Calculated properties

Formula & Symmetry & System & Method & Remark & Surface energy [J/m²] \\
\hline
Ca2YBiO6 & R3 & (11-20) surface & r2SCAN meta-GGA & - & 1.28 \\
Zr27PTe26 (10-11) & P-6m2 & - & r2SCAN meta-GGA & - & 1.07 \\
Zr5O2 (112) & C2/c & - & r2SCAN meta-GGA & - & 1.75 \\
Sr4Zr3TiO12 & P21 & (110) surface & r2SCAN meta-GGA & - & 1.30 \\
CuAlSnS4 & P4122 & (001) surface & r2SCAN+rVV10 & may be polar & 0.74 \\
Zn2TiO4 (210) & Pnma & - & r2SCAN meta-GGA & - & 0.69 \\
ZrTi2O6 & P-31m & (10-11) surface & r2SCAN meta-GGA & - & 0.91 \\
Cu2MgO4 (110) & I4_1/a & - & r2SCAN meta-GGA & - & 1.44 \\
Ti8ON3 (11-1) & C2/m & - & r2SCAN meta-GGA & - & 1.89 \\
Hf3InN (001) & Cmcm & - & DFT (PBEsol) & - & 1.94 \\
telluronevskite (Bi3TeSe2) & - & (0001) facet & r2SCAN meta-GGA & - & 0.04 \\
AgCdInS3 & I-42d & (103) surface & r2SCAN+rVV10 & - & 0.63 \\
Sr2CdO3 & Cmcm & (100) surface & r2SCAN meta-GGA & - & 0.66 \\
MgGaAlO4 (001) & Imma & - & r2SCAN meta-GGA & may be polar & 2.26 \\
Cu16Mg8PtGe7Te32 (001) & I-42m & - & r2SCAN+rVV10 & - & 0.58 \\
Sc2TiPt3 (112) & Immm & - & r2SCAN meta-GGA & - & 1.56 \\
Be15RuO16 (001) & Cm & - & r2SCAN meta-GGA & - & 1.15 \\
MoIn3Al8Sb12 (001) & P1 & - & r2SCAN+rVV10 & perhaps lowered by a distortion & 0.78 \\
La3HgO (011) & Imma & - & r2SCAN+rVV10 & - & 1.14 \\
TaFeSi2 (114) & Immm & - & r2SCAN meta-GGA & - & 2.35 \\
Ag16Cd8Si7CS32 (100) & Cm & - & r2SCAN meta-GGA & may be polar & 0.32 \\
MgPd8H6 & P-1 & (2-10) surface & r2SCAN meta-GGA & - & 0.87 \\
TiTaC & C2/m & (100) surface & r2SCAN meta-GGA & - & 2.46 \\
W3CoB3 & Cmcm & (130) surface, no spin & r2SCAN meta-GGA & - & 3.15 \\